Q: What does PBEsol ΔSCF on r2SCAN+rVV10 geometries give for a C atom (in C6H16MoN3; bonded to 3 H and C; one of 3 alike) of the adsorbed product of the step O-Mo(NtBu)2(NMe2)* → O-Mo(NtBu)(NMe2)(NH)* + Me2C=CH2 (earlier: Mo(NtBu)2(NMe2)2 binds at O-H and loses NMe2 as HNMe2) on low-cristobalite SiO₂ (101) facet terminated by single silanols at 4.9/nm² (coverage 0.61 × 10¹⁴ cm⁻²) (remark: not checked against measurements; the product may have lower forms)?
A: The core-level C 1s binding-energy shift (relative to C bonded to 3 H and C in gaseous Mo(NtBu)2(NMe2)2) is 0.41 eV.

Task: estimate the r2SCAN ΔSCF on r2SCAN+rVV10 geometries result for a C atom (in C3H9Si; bonded to 3 H and Si; one of 3 alike) of the adsorbed product of the step SiMe3(NMe2) → SiMe3* + NMe2* on clean Ru(0001) surface (coverage 0.99 × 10¹⁴ cm⁻²) (remark: not checked against measurements; the product may have lower forms).
Answer: C 1s core-electron binding energy shift (ΔCEBE) from C with 3 H and one Si as bonded neighbours in an isolated DMATMS molecule, adsorbate-free work function added -1.28 eV, C 1s core-electron binding-energy shift excluding final-state screening, relative to C coordinated by 3 H and Si in gas-phase SiMe₃(NMe₂), once the work function of the surface without adsorbates is added 0.96 eV and C 1s binding energy shift due to final-state screening (reference: carbon attached to 3 H and one Si in an isolated SiMe3(NMe2) molecule, after addition of the work function of the surface without adsorbate) -2.24 eV